First-principles data

Calculations on lutetium on the yttrium site (next to 8 Mg and 6 Y) in tetragonal SrMg₅Y₄ (P4/mmm) (substitution level 1/16) with HSE12s yield an electronic DOS in a window of about ±0.4 eV centered on the Fermi energy of 0.830 states/eV per atom. With DFT (PBEsol), we obtain for a neutral zinc monovacancy (5-fold site) in tetragonal Sr₂Pd₄Zn₃Al (P4̄m2) (cell size N_atoms = 30) an electronic DOS in a window of about ±0.4 eV centered on the Fermi energy of 0.373 states/eV per atom. With HISS, we obtain for rhombohedral Ag₃Cu₄ (R3) an electronic DOS in a window of about ±0.4 eV centered on the Fermi energy of 0.218 states/eV per atom. Calculations on copper on the platinum site (next to 3 Mg, 5 Pd and 4 Pt) in monoclinic Mg₂Pt₃Pd₂ (C2/m) (substitution level 1/12) with HSE06 hybrid DFT yield an electronic DOS in a window of about ±0.4 eV centered on the Fermi energy of 0.371 states/eV per atom. Calculations on a neutral palladium monovacancy (next to 6 In and 6 Pd) in monoclinic Pd₂In (C2/m) (cell size N_atoms = 36) with r2SCAN+D3(BJ) yield an electronic DOS in a window of about ±0.4 eV centered on the Fermi energy of 0.328 states/eV per atom. Calculations on Hf substituting for Y in YScSb2 (R-3m) (1 in 7) with optB88-vdW yield an electronic DOS in a window of about ±0.4 eV centered on the Fermi energy of 0.208 states/eV per atom. With MS-B86bl, we obtain for silver on the rhodium site in monoclinic YRhPt (C2/m) (substitution level 1/12) an electronic DOS in a window of about ±0.4 eV centered on the Fermi energy of 0.739 states/eV per atom. With DFT (PBEsol), we obtain for cubic PdPS (P2₁3) an electronic DOS in a window of about ±0.4 eV centered on the Fermi energy of 0.446 states/eV per atom. With r2SCAN meta-GGA, we obtain for tetragonal CaIrPtSi₂ (P4/nmm) an electronic DOS in a window of about ±0.4 eV centered on the Fermi energy of 0.344 states/eV per atom. With HSE06 hybrid DFT, we obtain for monoclinic Ag₉Cu₉Al₁₆In₂ (Cm) (two dopants in close proximity) an electronic DOS in a window of about ±0.4 eV centered on the Fermi energy of 0.249 states/eV per atom. Calculations on a neutral titanium monovacancy in tetragonal TiRh₂Al (I4/mmm) (cell size N_atoms = 32) with HSE06 hybrid DFT yield an electronic DOS in a window of about ±0.4 eV centered on the Fermi energy of 0.309 states/eV per atom. With DFT (PBEsol), we obtain for hafnium on the titanium site in rhombohedral MgTi₃N (R3̄m) (substitution level 1/21) an electronic DOS in a window of about ±0.4 eV centered on the Fermi energy of 0.716 states/eV per atom.